First-principles data

## FePt$_{6}$Cu (Fm$\bar{3}$m), neutral Fe$_\text{Cu}$, 32-atom cell
hybrid DFT (HSE06) results
remark: not the ground state
density of states within about 0.4 eV of the Fermi level: 0.445 states/eV per atom
spin polarisation near the Fermi level: 9.61 %
largest spin moment on one atom: 3.824 μB

## CsUAuTe3 (Cmcm), (110) surface, 12.5 Å film
DFT (LDA) results
remark: doubtful: it includes the strain energy of another functional's geometry
surface energy: 0.50 J/m2

## Ti$_{2}$WSi$_{2}$(101) surface (P4/mbm), 10.6 Å film
HISS+SOC results
remark: doubtful: it includes the strain energy of another functional's geometry
surface energy: 2.89 J/m2

## CrMn2Pt (P4/mmm)
PBEsol+DMFT results
largest lasting moment of a d shell in the paramagnet: 3.925 μB
largest instantaneous moment of a d shell: 4.088 μB

## Ca$_{4}$Mg$_{3}$(10$\bar{1}$0) surface (R$\bar{3}$), 8.6 Å film
DFT (LDA) results
remark: doubtful: it includes the strain energy of another functional's geometry
surface energy: 0.80 J/m2

## Cu2SiSe3 (Cmc21), (100) surface, 11.5 Å film
hybrid DFT (HSE06) results
calculated smallest direct gap: 2.167 eV

## mitrofanovite Pt$_{3}$Te$_{4}$ (R$\bar{3}$m), Se$_\text{Te}$ (site 2 of 2), 1 in 16
HSE06+D3(BJ) results
density of states within about 0.4 eV of the Fermi level: 0.267 states/eV per atom

## V$_{11}$Fe (C2/m), neutral Vac$_\text{V}$ (site 2 of 5), 24-atom cell
TASK results
density of states within about 0.4 eV of the Fermi level: 1.203 states/eV per atom

## mercury polonide (HgPo) (P3$_{1}$21), (10$\bar{1}$0)-oriented surface, 5.3 Å film
hybrid DFT (HSE06) results
calculated band gap: 0.96 eV

## K$_{2}$S$_{2}$O$_{5}$ (P2$_{1}$/m), neutral V$_\text{S}$ (next to 2 O), 36-atom cell, from the pure elements
DFT (LDA) results
remark: doubtful: it includes the strain energy of another functional's geometry
defect formation energy: 3.50 eV

## Mg$_{3}$CrN$_{4}$ (Pmn2$_{1}$)
DFT (LDA) results
remark: doubtful: it includes the strain energy of another functional's geometry
energy of formation: -0.95 eV/atom

## In$_{3}$Ga$_{3}$P$_{2}$As$_{4}$ (C222)
MACE-MPA-0+D3(BJ) (machine-learned potential) results
transverse speed of sound in a polycrystal: 2.345 km/s
elastic Debye temperature: 267.8 K

## La$_{2}$TiIr$_{4}$Ge$_{3}$ (P$\bar{4}$m2), neutral H$_\text{i}$, 30-atom cell, from the pure elements
r2SCAN+D3(BJ) results
remark: doubtful: it includes the strain energy of another functional's geometry
defect formation energy: -0.27 eV

## Ga$_{3}$B$_{3}$NAs$_{5}$ (P2), Se$_\text{As}$ (site 1 of 3), 1 in 10
hybrid DFT (HSE06) results
calculated widest gap near the Fermi level: 0.288 eV
calculated gap between filled and empty levels: 0.000 eV

## Ni3Cu5In4 (P-3m1)
DFT (PBEsol) results
lowest optical phonon at the zone centre (negative if imaginary): 27.13 cm⁻¹

## InGa3S4 (R3m), neutral S vacancy (site 1 of 4), 32-atom cell, from the pure elements
DFT (LDA) results
remark: doubtful: it includes the strain energy of another functional's geometry
defect formation energy: 3.39 eV